Computed values

Q: What does r²SCAN+rVV10 give for Mo$_{7}$Tc$_{2}$Tl intermetallic (P4/nmm) (NSP calculation)?
A: The formation enthalpy is 0.08 eV/atom.

Task: estimate the r²SCAN result for zinc selenide (Zn$_{27}$Se$_{26}$) (Imm2) (NSP calculation).
Answer: volume per atom 22.9 Å^3/atom

Task: estimate the r²SCAN result for V$_{\mathrm{Ti}}^{0}$ in Ti$_{33}$Ge$_{2}$Si$_{13}$ (I422).
Answer: vacancy-induced change in total magnetic moment 0.02 Bohr magnetons

Q: What does r²SCAN give for KNa2Cu2AgP2 (P2/c)?
A: The total magnetic moment per atom is 0.00 μB/atom.

Q: What does r²SCAN+U give for magnesium aluminum titanium oxide (Mg$_{4}$AlTi$_{7}$O$_{16}$) (P$\bar{1}$)?
A: The shear modulus is 69 GPa and the Young's modulus is 183 GPa.

Q: What does r²SCAN give for lanthanum beryllium aluminum oxide (La$_{2}$BeAl$_{2}$O$_{7}$) (P$\bar{4}$2$_{1}$m)?
A: The total magnetic moment per atom is 0.00 μB/atom.

Q: What does r²SCAN give for BaTiO3 (C2221)?
A: The ΔE vs. competing phases is 29 meV/atom.

Task: estimate the r²SCAN result for the (110) surface plane of Sr$_{2}$Cu$_{2}$Al intermetallic (Immm).
Answer: surface energy σ 0.61 J/m²

Q: What does r²SCAN give for LiAsF$_{6}$ (R$\bar{3}$)?
A: The theoretical energy gap is 6.55 eV.

Task: estimate the r²SCAN+rVV10 result for the (0001) surface of Sc2SbSe2 (R-3m).
Answer: workfunction 6.11 eV

Q: What does HSE06+D3 give for Y$_{2}$CI$_{2}$ (R$\bar{3}$m)?
A: The theoretical energy gap is 1.04 eV.

Task: estimate the optB86b-vdW result for In5O5(OH)Cl4 (P21/m).
Answer: theoretical energy gap 0.53 eV